First-principles data

| Compound | System | Functional | Remark | Lower bound on the base-10 logarithm of the uptake rate on Cu(111) relative to TiO₂ at 150 °C | Lower bound on the base-10 logarithm of the uptake rate on Cu(111) relative to TiO₂ at 250 °C | Lower bound on the base-10 logarithm of the uptake rate on Cu(111) relative to TiO₂ at 350 °C | Maximum log10 ratio of uptake rates, Cu(111) over TiO₂, at 150 °C (upper bound) | Maximum log10 ratio of uptake rates, Cu(111) over TiO₂, at 250 °C (upper bound) | Maximum log10 ratio of uptake rates, Cu(111) over TiO₂, at 350 °C (upper bound) |
|---|---|---|---|---|---|---|---|---|---|
| clean Cu(111) compared with amorphous TiO₂ with an OH density of 4.1 nm⁻² | initial uptake of HfCl4 after the inhibitor 3-hexyne (100 Pa; a layer with a one-molecule gap in each cell wherever it stays), at 10 Pa precursor | transition-state theory on optB88-vdW//r2SCAN+rVV10 (no better than guessing on published processes) | r2SCAN+rVV10 missed its lab check on sticking probabilities; first steps on ideal surfaces, not a film's selectivity; one patch of a glass that a learned potential made; the limits are for a further step that takes 1 s or no time; this approach missed its lab check on selectivity; uptake on TiO2 is rough | -8.1 | -9.6 | -10.6 | 0.0 | 0.0 | 0.0 |